DFT results

Task: estimate the hybrid DFT (HSE06) result for a vacancy on an N site with S incorporated, near the interface of SiO2 on Si3N4 (distance from interface 1 into the amorphous SiO2: 1.1 Å) (remark: one site in one model; the defect moves or rebonds away from this site; its rebonding leaves an atom further out short of a bond; not checked against measurements).
Answer: passivation energy ΔE_pass relative to solid orthorhombic S8 (negative = exothermic), EF at midgap of amorphous Si3N4 0.02 eV and energy of the passivation reaction with H2S that releases H2 (negative = exothermic), EF at midgap of amorphous Si3N4 0.44 eV